Crystal, System, Theory, Remark, Result
β-Si3N4(0001) surface with 6.0 NH2/nm² and 6.0 NH/nm², "reaction N-H* + MoCl5 → N-MoCl4* + HCl (first ligand exchange), 1.50 nm² cell", r²SCAN+rVV10, not checked against measurements; other bonds change too, E(separated products) − E(separated reactants) -1.80 eV
the reaction CH3CH* → CH2CH* + H* on Mo/Si-terminated tetragonal MoSi2(110), -, optB88-vdW//rev-vdW-DF2, not checked against measurements, reaction energy with each species adsorbed separately 0.14 eV
clean (111) surface of copper, "reaction MoO2Cl2 → MoO2Cl* + Cl* at a full inhibitor layer of butylphosphonic acid (bound by BuPO3H2 → PC4H10O3* + ½ H2; 5.4 per nm²), 1.48 nm² cell", optB88-vdW//r²SCAN+rVV10, "not checked against measurements; includes a rearrangement of the surface; the inhibitors move aside, over an unknown barrier", "reaction energy to the adsorbed products, relative to the separated reactants 0.78 eV"
clean (10-10) face of InN, "reaction Si (adatom) + In (top layer) → Si (top layer) + In (adatom) (an adatom's exchange into the top layer), 1.61 nm² cell", RPBE//r²SCAN+rVV10, not checked against measurements; a carrier lies partly on the slab's underside, energy of reaction -2.93 eV
CNH2* dissociation to CNH* + H* on Si-terminated IrSi(011) (cell axes ordered b < a < c), -, rev-vdW-DF2, not checked against measurements, reaction energy with each species adsorbed separately -0.13 eV
elementary step *SiCl + *H → *HCl + *Si on the Ni-terminated (100) surface of δ-phase Ni2Si (b < a < c setting), -, r²SCAN+rVV10//rev-vdW-DF2, not checked against measurements; the surface itself rearranges, reaction energy with each species adsorbed separately 0.89 eV
bare Mo(110), "reaction [C2H3O]* + Ru(EtCp)2 → EtCp* + [C2H3O]Ru(EtCp)* (Ru(EtCp)2 = bis(ethylcyclopentadienyl)ruthenium) at a full inhibitor layer of acetic acid (bound by AcOH → C2H3O* + O* + ½ H2; 3.9 per nm²), 1.54 nm² cell", optB88-vdW//r²SCAN+rVV10, "not checked against measurements; a product has no bond to the surface, and might desorb", "reaction energy to the adsorbed products, relative to the separated reactants 0.89 eV"
the reaction TiI2* → TiI* + I* on N/Ti-terminated TiN(100), -, rev-vdW-DF2, this method puts whole depositions too far uphill, reaction energy with each species adsorbed separately 1.18 eV
amorphous TiO2 surface bearing 4.1 OH groups per nm², "reaction [C4H9S]* + Ti(NMe2)4 → NMe2* + [C4H9S]Ti(NMe2)3 (Ti(NMe2)4 = tetrakis(dimethylamido)titanium) at a full inhibitor layer of butanethiol (bound by BuSH + OH* → C4H9S* + H2O; 2.7 per nm²), 1.46 nm² cell", r²SCAN+rVV10, not checked against measurements; one patch of a glass that a learned potential made, E(separated products) − E(separated reactants) 0.23 eV
the reaction CH3CNC* + O* → CH2CNC* + OH* on Rh(111), -, rev-vdW-DF2, not checked against measurements, reaction energy with each species adsorbed separately 0.24 eV
decomposition of surface-bound CH2CH2OH to surface-bound CH2CHOH and hydrogen adatom on Pt(111), -, optB88-vdW//rev-vdW-DF2, not checked against measurements, reaction energy with each species adsorbed separately -0.25 eV
"dehydrated a-SiO2 (1.4 free OH nm⁻², strained and exposed Si)", "reaction HfCl4 → HfCl3* + Cl* (opening one of the surface's Si-O bonds), 1.45 nm² cell", r²SCAN+rVV10, not checked against measurements; one patch of a glass that a learned potential made; the slab has a lower form, "reaction energy to the adsorbed products, relative to the separated reactants -2.96 eV"